BiCsO2 [C2/c]
functional: r2SCAN
reaction energy for O2 evolution: 4.71 eV per molecule
first-step weight loss due to O2 release: 6.0 %

cubic strontium tin oxide
functional: r2SCAN
remark: the crystal is unstable
reaction energy for O2 evolution: 5.97 eV per molecule